First-principles data

Compound	Case	Method	Remark	Result
amorphous In-Zn oxide (In:Zn = 1:3)	O atom (bonded to 1 In and 3 Zn; 3.44 Å from the defect) at an O vacancy holding two H (charge +2; as one H on metal and a hydroxyl; the missing O was bonded to 1 In and 3 Zn; nearest metals In at 1.9 Å, Zn at 2.2 Å, Zn at 2.2 Å, Zn at 2.3 Å and In at 3.3 Å)	r²SCAN	such values missed their lab check; a learned potential made the glass	¹⁷O QCC (C_Q) -2.85 MHz; quadrupolar asymmetry 0.57
amorphous Ga-Zn oxide (Ga:Zn = 1:1)	O atom (bonded to 2 Ga and 1 Zn; 2.94 Å from the defect) at an O vacancy holding one H (charge -1; as H on metal; the missing O was bonded to 1 Ga and 3 Zn; nearest metals Zn at 1.7 Å, Zn at 1.9 Å, Ga at 2.2 Å, Zn at 2.6 Å and Ga at 3.2 Å)	HSE06 on r2SCAN geometries	such values missed their lab check; a learned potential made the glass; metals trap two of the electrons	¹⁷O QCC (C_Q) 5.61 MHz
amorphous In-Zn-O with In:Zn = 5:1	O atom (bonded to 4 In; 3.50 Å from the defect) at an O vacancy (charge +2; the missing O was bonded to 3 In; nearest metals In at 2.3 Å, In at 2.4 Å, In at 2.4 Å, In at 3.2 Å and In at 3.5 Å)	r²SCAN	such values missed their lab check; a learned potential made the glass	¹⁷O QCC (C_Q) 2.82 MHz; quadrupolar asymmetry 0.42
a-In–Ga–Zn–O with cation ratio In:Ga:Zn = 2:3:1	O atom (bonded to 1 In and 2 Ga; 3.27 Å from the defect) at an O vacancy (charge 0; the missing O was bonded to 1 In and 2 Ga; nearest metals Ga at 1.5 Å, In at 1.9 Å, Ga at 2.4 Å, Ga at 3.3 Å and Ga at 3.7 Å)	r²SCAN	such values missed their lab check; a learned potential made the glass	¹⁷O QCC (C_Q) 2.35 MHz; quadrupolar asymmetry 0.27
amorphous Ga-Zn-O with Ga:Zn = 2:1	O atom (bonded to 2 Ga and 1 Zn; 3.15 Å from the defect) at interstitial H (charge -1; as H on metal; nearest metals Ga at 1.6 Å, Zn at 1.8 Å, Zn at 3.0 Å, Ga at 3.4 Å and Ga at 3.4 Å)	LAK on r2SCAN geometries	such values missed their lab check; a learned potential made the glass; usually not the lowest form at this charge	¹⁷O QCC (C_Q) 3.65 MHz
a-In–Ga–Zn–O with cation ratio In:Ga:Zn = 1:3:2	O atom (bonded to 1 In and 2 Zn; 3.13 Å from the defect) at interstitial H (charge -1; as H on metal; nearest metals Zn at 1.8 Å, In at 2.0 Å, Zn at 2.0 Å, Ga at 3.1 Å and Zn at 3.6 Å)	r²SCAN	such values missed their lab check; a learned potential made the glass; usually not the lowest form at this charge; includes a lasting rearrangement of the glass	¹⁷O QCC (C_Q) 6.12 MHz; quadrupolar asymmetry 0.32
amorphous In-Ga-Zn oxide (In:Ga:Zn = 3:1:1)	O atom (bonded to 3 In and 1 Ga; 3.66 Å from the defect) (the lower in coupling of 2 such) at an O vacancy (charge +2; the missing O was bonded to 4 In; nearest metals In at 2.2 Å, In at 2.6 Å, In at 2.7 Å, In at 3.1 Å and In at 3.6 Å)	LAK on r2SCAN geometries	such values missed their lab check; a learned potential made the glass	¹⁷O QCC (C_Q) -2.30 MHz
amorphous In-Ga-O with In:Ga = 1:5	O atom (bonded to 3 Ga at 1.86 to 1.90 Å), quenched sample no. 6, free of defects	r²SCAN	such values missed their lab check; a learned potential made the glass	¹⁷O QCC (C_Q) 5.05 MHz; quadrupolar asymmetry 0.59
a-In–Ga–Zn–O with cation ratio In:Ga:Zn = 1:1:2	O atom (bonded to 1 In, 1 Ga and 1 Zn at 1.88 to 2.14 Å), quenched sample no. 8, free of defects	HSE06 on r2SCAN geometries	such values missed their lab check; a learned potential made the glass	¹⁷O QCC (C_Q) 3.63 MHz
amorphous In-Zn-O with In:Zn = 2:1	O atom (bonded to 3 In and 1 Zn; 3.59 Å from the defect) at an O vacancy (charge +2; the missing O was bonded to 3 In; nearest metals In at 2.0 Å, In at 2.5 Å, In at 3.4 Å, In at 3.5 Å and In at 3.7 Å)	LAK on r2SCAN geometries	such values missed their lab check; a learned potential made the glass	¹⁷O QCC (C_Q) 2.07 MHz
a-In–Ga–Zn–O with cation ratio In:Ga:Zn = 4:1:1	O atom (bonded to 3 In and 1 Ga at 1.89 to 2.54 Å), quenched sample no. 6, free of defects	HSE06 on r2SCAN geometries	such values missed their lab check; a learned potential made the glass	¹⁷O QCC (C_Q) -3.27 MHz
amorphous In-Zn-O with In:Zn = 1:2	O atom (bonded to 2 In and 2 Zn at 1.89 to 2.30 Å), quenched sample no. 7, free of defects	r²SCAN	such values missed their lab check; a learned potential made the glass	¹⁷O QCC (C_Q) -2.08 MHz; quadrupolar asymmetry 0.13